- MoSi2 (I4/mmm), C11b structure, (001)[110] shear, all other stress components relaxed: PBEsol true shear stress at a shear strain of 21% 34.1 GPa, true shear stress at a shear strain of 24.5% 35.3 GPa, true shear stress at a shear strain of 28% 34.5 GPa